Calculated properties

Formula & Symmetry & Theory & Result \\
\hline
Hf3Zr2Si4 & P21/c, monoclinic & r2SCAN & states at the Fermi level 0.49 per eV per atom \\
Nb4BSe5 & C2/m, monoclinic & r2SCAN & shear modulus 52.5 GPa; Young's modulus 127 GPa; Poisson ratio 0.21; density 6.54 g/cm³; hydrostatic bulk modulus 71.2 GPa; universal anisotropy index 0.47 \\
scheelite-type silver pertechnetate & I41/a, tetragonal & r2SCAN & electron density of states mass 2.1 m_e; effective density of conduction states at 300 K 7.7e+19 per cm³; distance to the next conduction band 0.24 eV; hole mass 3.0 m_e; hole density of states mass 10 m_e; effective density of valence states at 300 K 8.3e+20 per cm³ \\
Ag2PdF5 & C2/c, monoclinic & r2SCAN & hole mass (along c) 0.51 m_e; hole mass (along b) 16 m_e \\
V6CrGe & Amm2 & r2SCAN & formation energy -0.1 eV/atom \\
Ca3Ru2Zn9 & Immm, orthorhombic & r2SCAN & plasma frequency 3.24 eV; rms Fermi velocity 4.36 ×10⁵ m/s; resistivity times mean free path 22.2 ×10⁻¹⁶ Ω m²; lowest plasma frequency 1.81 eV; highest plasma frequency 4.75 eV; resistivity times mean free path along best axis 10.9 ×10⁻¹⁶ Ω m² \\
Mg2PdSi2 & P4/mbm, tetragonal & r2SCAN & mean Bader basin volume (Mg) 6.1 Å³; mean Bader basin volume (Pd) 24.4 Å³; mean Bader basin volume (Si) 23.5 Å³ \\
Sc2NiIr & P4/mmm, tetragonal & r2SCAN & plasma frequency 5.17 eV; rms Fermi velocity 5.65 ×10⁵ m/s; resistivity times mean free path 11.0 ×10⁻¹⁶ Ω m²; lowest plasma frequency 4.44 eV; highest plasma frequency 6.37 eV; resistivity times mean free path along best axis 7.99 ×10⁻¹⁶ Ω m² \\
MgNiF6 & R-3, rhombohedral & r²SCAN+SOC & valence spin splitting 0.00 meV; valence spin splitting coefficient α 0.00 eV Å; conduction spin splitting 0.00 meV; conduction spin splitting coefficient α 0.00 eV Å \\
YSc2Pd4In & R-3m, rhombohedral & r2SCAN & electrons per atom (filled shells, Y 4d) 2.1; band centre from the Fermi level (filled shells, Y 4d) -2.71 eV; electrons per atom (filled shells, Sc 3d) 1.7; band centre from the Fermi level (filled shells, Sc 3d) -2.32 eV; electrons per atom (filled shells, Pd 4d) 9.3; band centre from the Fermi level (filled shells, Pd 4d) -3.46 eV \\
RbLiUCl5 & C2/c, monoclinic & r²SCAN+U & magnetisation 0.13 T \\
Ba2Pt4InGa3 & P-4m2, tetragonal & r2SCAN & electrons per atom (filled shells, Ba 5p) 5.9; band centre from the Fermi level (filled shells, Ba 5p) -13.33 eV; electrons per atom (filled shells, Pt 5d) 9.1; band centre from the Fermi level (filled shells, Pt 5d) -3.22 eV; electrons per atom (filled shells, In 5s) 1.3; band centre from the Fermi level (filled shells, In 5s) -5.63 eV \\
Hf4SnTe5 & C2/m & r²SCAN+rVV10 & electrons per atom (filled shells, Te 5s) 1.7; band centre from the Fermi level (filled shells, Te 5s) -11.88 eV; electrons per atom (filled shells, Te 5p) 4.4; band centre from the Fermi level (filled shells, Te 5p) -3.47 eV \\
IrPd & Pmmn, orthorhombic & r2SCAN & elastic constant (C44) 142 GPa; elastic constant (C55) 80.5 GPa; elastic constant (C66) 171 GPa \\
YInGa2Cl6 & R3 & r²SCAN+rVV10 & electron effective mass 1.90 m_e \\
Cu2CoF6 & Cc, monoclinic & r²SCAN+U & formation energy -1.9 eV/atom \\